First-principles data

C_N in the TiN(001)/m-HfO$_{2}$(010)/TiN(001) stack, topmost electrode plane facing the oxide at interface 1, 5 Ti ligands, N$_{s}$ = 9.4×10¹³ cm⁻²
functional: LAK
remark: one site in one model; only its sign was checked against measurements
electron Schottky barrier shift (positive if the effective work function rises): 0.01 eV